* Y2Pt9Ge (P4/mmm): r²SCAN bulk modulus K 198 GPa
* La-Sc-Cu-Sn compound LaScCu2Sn2 (P-3m1, no. 164): r²SCAN bulk modulus K 81 GPa
* Fe-Ru-Al compound FeRu6Al5 (Cmmm, no. 65): r²SCAN bulk modulus K 224 GPa
* Y-Ni-Pt compound Y2NiPt (Pmc21, no. 26): r²SCAN bulk modulus K 96 GPa